Simulation summary

ωB97M-V//ωB97X-D3(BJ) predicts that the gas-phase dissociative electron attachment e⁻ + Rh(MeCp)(C4H6) → Rh(C4H6)⁻ + MeCp (ligand: butadiene) (remark: not checked against measurements; a ground state's spin is unsure) has a reaction threshold energy from thermochemistry at 0 K of 3.84 eV.
B2GP-PLYP-D3(BJ)//ωB97X-D3(BJ) gives the gas-phase dissociative electron attachment e⁻ + OSiMe3 → Si(O)Me2⁻ + CH3 (parent molecule: trimethylsiloxyl radical) (remark: not checked against measurements) a reaction threshold energy from thermochemistry at 0 K of 0.63 eV.
ωB97M-V//ωB97X-D3(BJ) predicts that the H-loss channel forming YH(NH2)⁻ in DEA to gaseous YH2(NH2) (remark: not checked against measurements) has a reaction threshold energy from thermochemistry at 0 K of 2.39 eV.
CCSD(T)//ωB97X-D3(BJ) gives the gas-phase dissociative ionization e⁻ + SiMe2(nPr) → SiMe2 + nPr⁺ (rearranged) + 2 e⁻ (remark: not checked against measurements) a reaction threshold energy from thermochemistry at 0 K of 9.79 eV.
PBE0-D3(BJ)//ωB97X-D3(BJ) gives the gas-phase dissociative electron attachment e⁻ + Zn(OH)(acac) → Zn(OH)⁻ + acac (acac: acetylacetonato) (remark: not checked against measurements) a reaction threshold energy from thermochemistry at 0 K of 2.52 eV.
B2GP-PLYP-D3(BJ)//ωB97X-D3(BJ) gives the gas-phase dissociative ionization e⁻ + MoO2(NEtMe) → MoO2 + NEtMe⁺ (rearranged) + 2 e⁻ (remark: not checked against measurements) a reaction threshold energy from thermochemistry at 0 K of 9.19 eV.
ωB97M-V//ωB97X-D3(BJ) predicts that the gas-phase dissociative electron attachment e⁻ + Zr(CF3)(OMe)3 → Zr(CF3)(OMe)2⁻ (rearranged) + OCH3 (remark: not checked against measurements) has a reaction threshold energy from thermochemistry at 0 K of 1.90 eV.
ωB97M-V//ωB97X-D3(BJ) predicts that the reaction PtI3(g) + e⁻ → PtI2(g) + I⁻(g) (remark: not checked against measurements) has a reaction threshold energy from thermochemistry at 0 K of -1.75 eV.
r2SCAN-D4//ωB97X-D3(BJ) predicts that the gas-phase dissociative ionization e⁻ + SiMe2(iBu) → SiMe2⁺ + iBu + 2 e⁻ (remark: not checked against measurements) has a reaction threshold energy from thermochemistry at 0 K of 10.14 eV.
B2GP-PLYP-D3(BJ)//ωB97X-D3(BJ) predicts that the gas-phase dissociative ionization e⁻ + MoO(OMe)2 → MoO(OMe)⁺ + OCH3 + 2 e⁻ (remark: not checked against measurements; a ground state's spin is unsure) has a reaction threshold energy from thermochemistry at 0 K of 11.59 eV.
B2GP-PLYP-D3(BJ)//ωB97X-D3(BJ) predicts that dissociative ionization of gaseous TaCl(OH) into Ta(OH) + Cl⁺ + 2 e⁻ by electron impact (remark: not checked against measurements; a ground state's spin is unsure; spin-contaminated) has a reaction threshold energy from thermochemistry at 0 K of 18.14 eV.
ωB97M-V//ωB97X-D3(BJ) predicts that the gas-phase dissociative ionization e⁻ + CuCl(CNMe) → Cu(CNMe)⁺ + Cl + 2 e⁻ (CNMe: methyl isocyanide) (remark: not checked against measurements) has a reaction threshold energy from thermochemistry at 0 K of 10.60 eV.
B2GP-PLYP-D3(BJ)//ωB97X-D3(BJ) predicts that the reaction AsH2(SiH3)(g) + e⁻ → AsH(SiH3)(g) + H⁻(g) (remark: not checked against measurements) has a reaction threshold energy from thermochemistry at 0 K of 2.51 eV.
r2SCAN-D4//ωB97X-D3(BJ) gives the gas-phase dissociative electron attachment e⁻ + GaMe(OH)2 → GaMe(OH) + OH⁻ (remark: not checked against measurements) a reaction threshold energy from thermochemistry at 0 K of 2.70 eV.
r2SCAN-D4//ωB97X-D3(BJ) gives the gas-phase dissociative electron attachment e⁻ + TaCl2(NMe2) → TaCl(NMe2)⁻ + Cl (remark: not checked against measurements; a ground state's spin is unsure) a reaction threshold energy from thermochemistry at 0 K of 4.46 eV.
ωB97M-V//ωB97X-D3(BJ) predicts that the gas-phase dissociative ionization e⁻ + SiH2Ph → SiH2⁺ + Ph + 2 e⁻ (remark: not checked against measurements) has a reaction threshold energy from thermochemistry at 0 K of 12.20 eV.